DFT results

crystal  space group  functional  result
monoclinic Ca2LiSi2  C2/m, No. 12  r2SCAN  density 2.12 g/cm³; energy above competing phases 36 meV/atom; cohesive energy 3.50 eV/atom; states at Fermi level 0.38 per eV per atom
rhombohedral Al3O6V  R3, No. 146  r²SCAN+U  theoretical least direct gap 1.80 eV
(10-10)-oriented trigonal GeLi4Mg surface  P-3m1, No. 164  r2SCAN  surface energy 0.56 J/m2
orthorhombic Mn2NZn  Cmcm, No. 63  r2SCAN  largest atomic moment 3.05 μB; magnetisation 0.00 T; size of the spin polarisation at Fermi level 0.00 %; lead of parallel spins over the best other order -248 meV per magnetic atom
rhombohedral Mn3Pd5Sn2  R-3m, No. 166  r2SCAN  formation energy -0.52 eV/atom
tetragonal Co4Fe3Si  I4/mmm, No. 139  r2SCAN  shear modulus 121 GPa; Young's modulus 305 GPa
(031)-oriented orthorhombic HfVW surface  Imma, No. 74  r2SCAN  surface energy 2.88 J/m2
(112)-oriented tetragonal CdMgS2 surface  P-4m2, No. 115  r²SCAN+rVV10  surface energy 0.68 J/m2
monoclinic BaSe3Si  C2/m, No. 12  HSE06  theoretical least direct gap 3.11 eV
(101)-oriented chalcopyrite AgGaTe2 surface  -  r²SCAN+rVV10  surface energy 0.44 J/m2
tetragonal Cu2FeI4  I-42m, No. 121  r²SCAN+U  density 5.09 g/cm³; energy above competing phases 7 meV/atom
trigonal Ag2BaS2  P-3m1, No. 164  HSE06  theoretical least direct gap 2.00 eV; theoretical band gap with spin-orbit coupling 1.98 eV